Computed values

Crystal & Method & Remark & Result \\
\hline
two layers of pseudomorphic Ag on Ru(0001) & r²SCAN+rVV10 & the added element's arrangement is assumed & d-band center ε$_d$ (top-layer Ag, vs. E$_F$) -4.66 eV \\
Ag-doped Ir(111) with 0.25 ML Ag substituted in the surface layer & r²SCAN+rVV10 & the added element's arrangement is assumed & d-band center ε$_d$ (top-layer Ag, vs. E$_F$) -4.13 eV; d-band center ε$_d$ (top-layer Ir, vs. E$_F$) -2.13 eV \\